First-principles data

1. rhombohedral YMgPt4Ga2 intermetallic in R-3m: r²SCAN formation enthalpy -0.91 eV/atom
2. orthorhombic zirconium iridium carbide Zr4IrC2 in Cmcm: r²SCAN formation enthalpy -0.87 eV/atom